Calculated properties

At the r²SCAN+rVV10 level, the reaction Sb(CH3)3(g) → Sb(CH3)2* + CH3* (dissociative adsorption; Sb(CH3)2 goes to the Sb atom and CH3 to the Al atom) at two bonded surface atoms (bare Al and bare Sb) on clean AlSb(110) surface (lateral cell area of 1.61 nm²) shows a Sb–Sb distance for the bond formed in the reaction, in the product of 2.87 angstrom and a bond distance of the new C-Al bond in the product state of 1.96 angstrom.